DFT results

crystal & symmetry & case & functional & remark & change in net magnetic moment [μ_B] \\
\hline
MgV2O5 (magnesium vanadium oxide) & Cmcm, orthorhombic & neutral Mg vacancy (Vac(Mg)), Mg-rich & r2SCAN+U & - & 2 \\
ordered Mg0.25Zn0.75S & Pm, monoclinic & neutral Mg vacancy (V(Mg)), Mg-rich & r2SCAN & - & 0.0 \\
Sn2MoO6 (tin molybdenum oxide) & P42/mnm, tetragonal & neutral O vacancy (V(O)), site 8j at 0.31 0.31 0.33, O-rich & r2SCAN+U & - & 0.0 \\
chalcopyrite-type ZGP & - & neutral Ge vacancy (V(Ge)), Ge-rich & r2SCAN & ends as P on Ge's site beside a vacancy of P & 0.0 \\